Computed values

ωB97X-D3(BJ) predicts that the reactant complex of the gas-phase oxidative addition Pt(CH3)2(cod) + HBr → PtH(CH3)2(cod)Br (singlet; cod: 1,5-cyclooctadiene) has a r(Br–H) of the scissile bond of 1.46 Å, a bromine-hydrogen bond order from Mayer analysis for the bond that the reaction breaks of 0.80, a d(Pt–Br) for the bond formed by the reaction of 3.61 Å, a Mayer bond order of the Pt–Br bond formed in the reaction of 0.12, a d(Pt–H) for the bond formed by the reaction of 2.15 Å and a Mayer bond order of the Pt–H bond formed in the reaction of 0.12.